DFT results

Compound	Case	Method	Remark	Initial-state O 1s core-level binding energy shift relative to the O average in the defect-free film [eV]	ΔEB(O 1s, initial state) with respect to the same site in the defect-free cell [eV]
underdense amorphous InGaZnO4 of density 5.24 g/cm³	O atom (bonded to 3 In and 1 Zn; to 2 In and 1 Zn without the defect; 3.87 Å from the defect) at interstitial H (charge -1; as a hydroxyl; nearest metals In at 2.5 Å, In at 2.7 Å, Zn at 2.8 Å, In at 2.8 Å and In at 3.1 Å)	DFT-r2SCAN	not checked against measurements; a learned potential made the glass; metals trap two of the electrons, and in HSE06 such forms are almost never as stable as charge +1; includes a lasting rearrangement of the glass; without the cell's charged background, about 0.2 eV higher per unit of positive charge; with the core hole its sign may differ	-0.24	-0.60